rhombohedral BiNi2SbO6 (R3) was studied in HSE, where its sizes of the largest moments within atomic spheres (Ni) equals 1.71 μB.
Within HSE, RbVCl2F (P4/mmm) is found to have a sizes of the largest moments within atomic spheres (V) of 2.24 μB.
tetragonal Fr3VOF5 (I4mm) was studied in HSE, where its sizes of the largest moments within atomic spheres (V) equals 0.74 μB.
Within HSE, monoclinic NiAu2InO6 (C2/c) is found to have a sizes of the largest moments within atomic spheres (Ni) of 0.93 μB.
Within HSE, tetragonal CuMg30NiO32 (P4/mmm) is found to have a sizes of the largest moments within atomic spheres (Ni) of 1.71 μB and a sizes of the largest moments within atomic spheres (Cu) of 0.77 μB.
Within HSE, monoclinic AcCoNbO6 (C2) is found to have a sizes of the largest moments within atomic spheres (Co) of 1.00 μB.
Within HSE, RaIrF6 (R-3) is found to have a sizes of the largest moments within atomic spheres (Ir) of 0.54 μB.
tetragonal Ca2FeAsO6 (P4mm) was studied in HSE, where its sizes of the largest moments within atomic spheres (Fe) equals 3.81 μB and its sizes of the largest moments within atomic spheres (O) equals 0.25 μB.